Computed values

1. TiKPSe5 (space group P-1), neutral P on the Se site (site 4 of 4), 32-atom cell, chemical potentials of the pure elements: WC (remark: doubtful: it includes the strain energy of another functional's geometry) defect formation energy 1.69 eV
2. In2Hf (space group P4/mmm), neutral C interstitial, 24-atom cell, Hf-rich growth conditions: DFT (PBEsol) defect formation energy -0.18 eV